According to r2SCAN meta-GGA, TlLaSe2 (thallium lanthanum selenide) (space group R-3m) has a bulk modulus of 38 GPa.
At the r2SCAN meta-GGA level, KSbP2S6 (space group P21) shows a bulk modulus of 15 GPa.
At the r2SCAN meta-GGA level, Sc2SeS (space group P4/mmm) shows a bulk modulus of 96 GPa.
According to r2SCAN meta-GGA, Y3Au4Zn2 (space group Imm2) has a bulk modulus of 87 GPa.
At the r2SCAN meta-GGA level, N2 O1 Ti1 Zn2 (space group P21) shows a bulk modulus of 155 GPa.
At the r2SCAN+U level, La3CuO6 (space group P2/m) shows a bulk modulus of 128 GPa.
At the r2SCAN meta-GGA level, MnAl2Si (manganese aluminum silicide) (space group P21/c) shows a bulk modulus of 130 GPa.
At the r2SCAN meta-GGA level, Mg4Zr3 (space group I4/mmm) shows a bulk modulus of 60 GPa.
At the r2SCAN meta-GGA level, ErMn6Ge6 (erbium manganese germanide) (space group P6/mmm) shows a bulk modulus of 136 GPa.
At the r2SCAN+rVV10 level, As1 Sc5 Te5 (space group C2/m) shows a bulk modulus of 61 GPa.
According to r2SCAN+rVV10, Bi4(P2Se6)3 (space group P21/c) has a bulk modulus of 25 GPa.
At the r2SCAN+U level, BiMn2O6 (bismuth manganese oxide) (space group P-31m) shows a bulk modulus of 176 GPa.
According to r2SCAN meta-GGA, Ti3CdC2 (titanium cadmium carbide) (space group P63/mmc) has a bulk modulus of 148 GPa.
At the r2SCAN meta-GGA level, TlYSe4 (thallium yttrium selenide) (space group P4/nbm) shows a bulk modulus of 43 GPa.
According to r2SCAN meta-GGA, Sr2Nb5O9 (strontium niobium oxide) (space group P4/mmm) has a bulk modulus of 198 GPa.
At the r2SCAN meta-GGA level, the Mn-Zn-Ga compound Mn2ZnGa (space group P4/mmm) shows a bulk modulus of 90 GPa.